formula, space group, system, functional, result
TaRhCu2, I-4m2, -, PBEsol, intrinsic resistivity at 300 K 58.7 μΩ·cm
L1₁-ordered PtCu, -, -, MS2, formation energy -0.16 eV atom⁻¹
trigonal InGa2Al3As6, "P3m1, No. 156", +4.5% isotropic strain within the (0001) plane, PBEsol+D3(BJ), average volume per atom 24.6 Å^3/atom
monoclinic LaYMo2N6, "Pm, No. 6", -, HSE06, calculated E_g^dir 2.255 eV
OsB2, P63/mmc, -, r2SCAN+SOC, formation energy -0.20 eV atom⁻¹
Rb2ZnGeS4, I-42m, -, LDA, calculated bandgap 2.43 eV
orthorhombic W5Ag, "Cmmm, No. 65", +1% isotropic strain within the (001) plane, MACE-MPA-0 (machine-learned potential), frequency of the lowest Γ-point optical mode (negative values denote imaginary frequencies) 61.60 cm^-1
tetragonal Sc2LaNi, "P4mm, No. 99", -, PBEsol, density of states within about 0.2 eV of the Fermi energy 1.511 states/eV per atom; mean carrier speed at the Fermi energy 2.025 10⁵ m/s; shear modulus (VRH average) 19.83 GPa; polycrystalline Young's modulus (Hill) 53.60 GPa; C11 100.0 GPa; C12 36.36 GPa